Vacancy-mediated rhenium diffusion in NbC (space group Fm-3m) (on the Nb sublattice, in a pair with one Nb vacancy) was studied in r2SCAN, where its Bader charge on Re in the most stable configuration equals 1.30 e, its local magnetic moment on Re in the most stable configuration equals 0 Bohr magnetons, its defect relaxation volume in the ground state equals -5.6 Å^3 and its nearest rhenium-carbon separation in the lowest-energy state equals 2.03 angstrom. A rhenium interstitial (Re_i) in ZrC (space group Fm-3m) was studied in r2SCAN, where its QTAIM atomic charge q(Re) equals 0.79 e, its magnetic moment on the Re atom equals 0 Bohr magnetons, its relaxation volume ΔV_rel equals 28.6 Å^3, its shortest Re-C interatomic distance equals 1.96 angstrom and its shortest Re-Zr interatomic distance equals 2.51 angstrom. Substitutional rhenium on the aluminum site (Re_Al) in Ti2AlN (space group P63/mmc) was studied in r2SCAN, where its QTAIM atomic charge q(Re) equals -2.86 e, its magnetic moment on the Re atom equals 0 Bohr magnetons, its relaxation volume ΔV_rel equals -2.0 Å^3, its shortest Re-Ti interatomic distance equals 2.79 angstrom and its shortest Re-Al interatomic distance equals 2.91 angstrom. Within r2SCAN, F on S's site next to Re on Mo's site in 2H-MoS2 (space group P63/mmc) (2H polytype, at the measured lattice, charge 0, atom: Re with 5 S at 2.31 to 2.37 Å and 1 F at 2.94 Å, part of the defect) is found to have a ground-state Bader charge of Re of 0.86 e. Within r2SCAN, Re_i in amorphous TaC (initially placed in the largest voids and relaxed, averaged over sites) (remark: a learned potential made the glass) is found to have an atoms-in-molecules (AIM) charge on Re in its relaxed site of 0.34 e, a Bader volume of Re at its equilibrium site of 16.2 Å^3, a local magnetic moment of Re in the relaxed position of 0 Bohr magnetons and an equilibrium distance between Re and the closest atom of 2.08 angstrom.